Calculated properties

Formula  Symmetry  Case  Method  Remark  Initial-state E_B(defective) − E_B(pristine) for Ti 2p, averaged over 2 atoms 3.0 Å from the defect center [eV]  Ti 2p E_B(defective) − E_B(pristine) in the initial-state picture for an atom 3.6 Å from the defect centre [eV]
rutile TiO2  P42/mnm  Mo on Ti's site, charge +2  DFT (r2SCAN)  such values missed their lab check, which had only other elements  0.04  -0.11